First-principles data

* Y$_{4}$ZnSe$_{3}$ [#139]: r2SCAN elastic constant (C11) 182 GPa, elastic constant (C12) 24.5 GPa, elastic constant (C13) 21.1 GPa, elastic constant (C33) 171 GPa, elastic constant (C44) 30.3 GPa, elastic constant (C66) 29.4 GPa
* MnPd$_{3}$Au [#15]: r2SCAN elastic constant (C44) 45.8 GPa, elastic constant (C55) 43.6 GPa, elastic constant (C66) 60.2 GPa, elastic constant (C15) 17.8 GPa, elastic constant (C25) -23.1 GPa, elastic constant (C35) -4.0 GPa
* Y$_{2}$MgZr$_{3}$N$_{6}$ [#12]: r2SCAN elastic constant (C44) 156 GPa, elastic constant (C55) 148 GPa, elastic constant (C66) 146 GPa, elastic constant (C15) 4.6 GPa, elastic constant (C25) 0.6 GPa, elastic constant (C35) 1.5 GPa
* Ta$_{2}$Se$_{9}$ [#2]: r²SCAN+rVV10 elastic constant (C24) 8.4 GPa, elastic constant (C25) 5.4 GPa, elastic constant (C26) 7.1 GPa, elastic constant (C34) 11.0 GPa, elastic constant (C35) 10.0 GPa, elastic constant (C36) 6.3 GPa
* MnCoAl$_{2}$ [#123]: r2SCAN elastic constant (C11) 287 GPa, elastic constant (C12) 25.0 GPa, elastic constant (C13) 93.3 GPa, elastic constant (C33) 173 GPa, elastic constant (C44) 147 GPa, elastic constant (C66) 71.1 GPa
* Sr3W2O9 [C2/c]: r2SCAN elastic constant (C44) 56.7 GPa, elastic constant (C55) 54.4 GPa, elastic constant (C66) 70.4 GPa, elastic constant (C15) -13.2 GPa, elastic constant (C25) 5.9 GPa, elastic constant (C35) 2.4 GPa
* SrRh5As2 [Immm]: r2SCAN elastic constant (C44) 37.2 GPa, elastic constant (C55) 105 GPa, elastic constant (C66) 73.1 GPa
* MnAl$_{2}$Te$_{4}$ [#82]: r²SCAN+rVV10 elastic constant (C11) 47.2 GPa, elastic constant (C12) 22.0 GPa, elastic constant (C13) 27.8 GPa, elastic constant (C33) 49.7 GPa, elastic constant (C44) 25.9 GPa, elastic constant (C66) 21.8 GPa
* Ba3Bi [P21/m]: r²SCAN+rVV10 elastic constant (C46) 0.4 GPa
* Ba$_{2}$Au$_{3}$Zn$_{4}$Bi [#115]: r2SCAN elastic constant (C11) 85.9 GPa, elastic constant (C12) 42.6 GPa, elastic constant (C13) 51.4 GPa, elastic constant (C33) 87.5 GPa, elastic constant (C44) 18.3 GPa, elastic constant (C66) 9.2 GPa
* Zr$_{5}$Ru [#12]: r2SCAN elastic constant (C44) 46.5 GPa, elastic constant (C55) 48.9 GPa, elastic constant (C66) 49.8 GPa, elastic constant (C15) -3.2 GPa, elastic constant (C25) -3.9 GPa, elastic constant (C35) 15.7 GPa
* MnPtSnO$_{6}$ [#102]: r²SCAN+U elastic constant (C11) 255 GPa, elastic constant (C12) 233 GPa, elastic constant (C13) 158 GPa, elastic constant (C33) 491 GPa, elastic constant (C44) 105 GPa, elastic constant (C66) 219 GPa
* Ba$_{2}$BiVO$_{6}$ [#36]: r2SCAN elastic constant (C11) 97.8 GPa, elastic constant (C12) 19.8 GPa, elastic constant (C13) 43.3 GPa, elastic constant (C22) 44.4 GPa, elastic constant (C23) 28.7 GPa, elastic constant (C33) 111 GPa
* Zr4PdPt3 [Pm]: r2SCAN elastic constant (C44) 69.9 GPa, elastic constant (C55) 30.8 GPa, elastic constant (C66) 77.8 GPa, elastic constant (C15) 0.0 GPa, elastic constant (C25) -0.4 GPa, elastic constant (C35) -1.4 GPa
* HoPtAl [Pnma]: r2SCAN elastic constant (C11) 174 GPa, elastic constant (C12) 91.9 GPa, elastic constant (C13) 98.1 GPa, elastic constant (C22) 198 GPa, elastic constant (C23) 98.9 GPa, elastic constant (C33) 181 GPa
* Li4NpO5 [I4/m]: r2SCAN elastic constant (C16) -22.7 GPa
* Nd$_{2}$Mo$_{4}$O$_{15}$ [#2]: r2SCAN elastic constant (C11) 77.8 GPa, elastic constant (C12) 29.4 GPa, elastic constant (C13) 42.4 GPa, elastic constant (C22) 111 GPa, elastic constant (C23) 46.0 GPa, elastic constant (C33) 116 GPa
* Cu$_{6}$Zn$_{3}$Ga [#11]: r2SCAN elastic constant (C46) 10.7 GPa
* LaNiGeSi [#63]: r2SCAN elastic constant (C44) 80.3 GPa, elastic constant (C55) 58.8 GPa, elastic constant (C66) 74.9 GPa
* Zr$_{5}$Ni$_{4}$Al [#83]: r2SCAN elastic constant (C16) -4.6 GPa
* PbFCl-type europium oxychloride [#129]: r2SCAN elastic constant (C11) 156 GPa, elastic constant (C12) 51.8 GPa, elastic constant (C13) 53.5 GPa, elastic constant (C33) 73.3 GPa, elastic constant (C44) 36.2 GPa, elastic constant (C66) 46.1 GPa
* NbRuSi [#46]: r2SCAN elastic constant (C11) 277 GPa, elastic constant (C12) 203 GPa, elastic constant (C13) 210 GPa, elastic constant (C22) 376 GPa, elastic constant (C23) 167 GPa, elastic constant (C33) 396 GPa
* BaAg$_{2}$InSe$_{4}$ [#121]: r²SCAN+rVV10 elastic constant (C11) 94.9 GPa, elastic constant (C12) 60.2 GPa, elastic constant (C13) 26.6 GPa, elastic constant (C33) 53.9 GPa, elastic constant (C44) 14.9 GPa, elastic constant (C66) 24.5 GPa
* Ba3AlSn3 [C2/m]: r2SCAN elastic constant (C44) 29.0 GPa, elastic constant (C55) 17.3 GPa, elastic constant (C66) 13.8 GPa, elastic constant (C15) -0.5 GPa, elastic constant (C25) 2.3 GPa, elastic constant (C35) -0.3 GPa
* YMg2In3 [Cmmm]: r2SCAN elastic constant (C44) 42.1 GPa, elastic constant (C55) 43.3 GPa, elastic constant (C66) 42.1 GPa
* Ta$_{3}$Ni$_{4}$Si$_{4}$ [#71]: r2SCAN elastic constant (C11) 358 GPa, elastic constant (C12) 182 GPa, elastic constant (C13) 153 GPa, elastic constant (C22) 327 GPa, elastic constant (C23) 134 GPa, elastic constant (C33) 434 GPa
* NdY$_{3}$S$_{6}$ [#11]: r2SCAN elastic constant (C46) 0.3 GPa
* Ba$_{5}$Rh$_{2}$Zn$_{5}$ [#12]: r2SCAN elastic constant (C46) 2.4 GPa
* TiGe2O6 [C2/c]: r2SCAN elastic constant (C11) 165 GPa, elastic constant (C12) 64.8 GPa, elastic constant (C13) 61.7 GPa, elastic constant (C22) 156 GPa, elastic constant (C23) 59.1 GPa, elastic constant (C33) 168 GPa
* Ca2Cu(PO4)2 [C2/m]: r2SCAN elastic constant (C44) -3.6 GPa, elastic constant (C55) 33.5 GPa, elastic constant (C66) 22.2 GPa, elastic constant (C15) -5.0 GPa, elastic constant (C25) 7.3 GPa, elastic constant (C35) -5.4 GPa
* LiAuF6 [R-3]: r2SCAN elastic constant (C11) 43.2 GPa, elastic constant (C12) 6.3 GPa, elastic constant (C13) 21.3 GPa, elastic constant (C33) 58.9 GPa, elastic constant (C44) 24.7 GPa, elastic constant (C14) -7.8 GPa
* La4Mg7Si6 [C2/m]: r2SCAN elastic constant (C46) -4.4 GPa